Calculated properties

Ta5Nb5N12 (space group P321) / MACE-MPA-0 (machine-learned potential) / min. optical phonon freq. at Γ (imag. as negative) 58.83 cm-1
tetragonal RbGeBr2I (space group P4/mmm, tetragonal) / PBE+D3(BJ) (remark: doubtful: the gap is so narrow that the bands may be inverted) / hole eff. mass (directional harmonic avg.) 0.036 mₑ
cubic BaSrZrSnO6 (space group F-43m, cubic) / PBE / calculated VBM–CBM gap 4.4 eV
CsAgF2 (space group R-3m) / PBE0 / calculated smallest valence-to-conduction band gap at the same k-point 4.694 eV